Computed values

Calculations on a neutral missing Cd atom (V$_{\mathrm{Cd}}$) in Mg$_2$CdTe$_3$ [Cc] (μ_Cd at the Cd-rich limit) with r2SCAN+rVV10 yield an E$_f$ of 3.4 eV.

With r2SCAN, we obtain for Ag$_8$OsV$_7$F$_{48}$ [R-3] a bulk elastic modulus of 17 GPa.

Calculations on the SmRh(210) surface [Pm-3m] with r2SCAN yield a work function of 2.9 eV.

With r2SCAN, we obtain for LaCuAl3 [I4mm] a total magnetic moment per atom of 0.0 μB/atom.